Computed values

* Br₆Li₂Te (space group P3̄1m): SCAN (remark: doubtful: it includes the strain energy of another functional's geometry) formation energy -1.16 eV/atom